{"compound": "reduced-density amorphous InGaZnO4 (ρ = 5.53 g cm⁻³)", "system": "O atom (bonded to 4 In at 2.06 to 2.42 Å), defect-free quenched configuration #4", "method": "r2SCAN with semicore states", "remark": "such values missed their lab check; a learned potential made the glass", "¹⁷O quadrupole coupling C_Q (eQV_zz/h) [MHz]": 3.43}
{"compound": "α-cristobalite SiO2(101) with 4.9 single silanols per nm²", "system": "reaction O-Hf(NEtMe)3* + N2H4 → O-Hf(NEtMe)2(NHNH2)* + HNEtMe (co-reactant's ligand exchange; following O-H* + Hf(NEtMe)4 → O-Hf(NEtMe)3* + HNEtMe; the grafted Hf is bonded to one O and one OH of the surface), 1.63 nm² cell", "method": "transition-state theory on ωB97M-V//r2SCAN+rVV10", "remark": "r2SCAN+rVV10 missed its lab check on barriers; a barrierless path may exist; a higher saddle may lie on the way; a lower path may exist", "log10 of the reaction rate per free site in s⁻¹ from the gas at 1 Torr and 200 °C": -2.4, "log10 of the reaction rate per free site in s⁻¹ from the gas at 1 Torr and 300 °C": -1.9, "log10 of the reaction rate per free site in s⁻¹ from the gas at 1 Torr and 400 °C": -1.6, "log10 of the rate coefficient in s⁻¹ for crossing the barrier out of the adsorbed state at 100 °C": -3.2, "log10 of the rate coefficient in s⁻¹ for crossing the barrier out of the adsorbed state at 200 °C": 0.1, "log10 of the rate coefficient in s⁻¹ for crossing the barrier out of the adsorbed state at 300 °C": 2.3}